1. two-step thermal ALD of Ru on Ru(0001) with a (DMPD)(EtCp)Ru half-cycle followed by the H$_{2}$ half-cycle, doses: 10 Pa for 2 s then 100 Pa for 10 s, with 5 s purges, dmpd: 2,4-dimethylpentadienyl: a mean-field microkinetic model on rev-vdW-DF2 (worse than guessing on published processes) (remark: this model missed its lab check; the model has no sink for the precursor's carbon, so any that stays limits growth; no growth of Ru, with solid C favoured; that may be false, as this functional puts deposition too far uphill) net Ru deposition per ALD cycle at 300 °C 0.011 atoms/nm², net Ru deposition per ALD cycle at 400 °C 0.13 atoms/nm²
2. thermal ALD of RuSi with RuCl4 as the first precursor and SiH4 as the co-reactant on the Ru/Si-terminated (110) face of CsCl-structured RuSi, doses: 10 Pa for 2 s then 100 Pa for 10 s, with 5 s purges: a mean-field microkinetic model on optB88-vdW//rev-vdW-DF2 (worse than guessing on published processes) (remark: this model missed its lab check; growth from the precursor alone may be false; some by-products' volatility is assumed; self-limited growth, off the film's composition) net Ru deposition per ALD cycle at 100 °C 4.7 atoms/nm², net Si deposition per ALD cycle at 100 °C 7.1 atoms/nm², net Ru deposition per ALD cycle at 200 °C 7.6 atoms/nm², net Si deposition per ALD cycle at 200 °C 11 atoms/nm²